First-principles data

| formula | space group | system | theory | remark | E_vac − E_CBM [eV] | lab value |
|---|---|---|---|---|---|---|
| NbO4V | #109 | (110) facet, slab thickness = 4.7 Å | DFT (PBEsol) | - | 5.01 | - |
| M'-yttrium orthotantalate | - | (010) facet, slab thickness = 16.3 Å | DFT (PBE) | - | 3.31 | - |
| GaAl3N4 | P3m1 | (11-20) surface, 7.9 Å film | DFT (PBEsol) | - | 3.38 | - |
| ordered InP0.2As0.8 | #82 | (100) facet, slab thickness = 14.3 Å | DFT (PBEsol) | - | 3.74 | - |
| Ga6SSe2Te3 | - | 2D sheet | DFT (PBEsol) | doubtful | 4.50 | - |
| MgO | - | (001) film, about 10 Å thick | WC | - | 1.12 | - |
| BiSb3Se3Te3 | #8 | 2D sheet, number of layers: 1 | HSE06@PBE | doubtful | 4.06 | - |
| rhombohedral diantimony triselenide | #166 | 2D sheet, number of layers: 1 | PBE+D3(BJ) | - | 4.80 | Sb2Se3 (Pnma): electron affinity = 4.15 eV |